Calculated properties

## ordered Sn₀.₆₂₅Ge₀.₃₇₅O (I4mm, tetragonal)
mBJ results
photon energy at which the absorption coefficient reaches 10 μm⁻¹: 2.809 eV
R(589 nm): 22.98 %
real part of the complex refractive index at 589 nm: 2.842
extinction coefficient at 589 nm: 0.014
real part of the complex refractive index at 193 nm: 1.368
extinction coefficient at 193 nm: 1.486

## CaPb₄S₅ (I4/m, tetragonal)
HSE results
photon energy at which the absorption coefficient reaches 10 μm⁻¹: 2.333 eV
R(589 nm): 32.49 %
real part of the complex refractive index at 589 nm: 3.647
extinction coefficient at 589 nm: 0.126
real part of the complex refractive index at 193 nm: 1.438
extinction coefficient at 193 nm: 1.875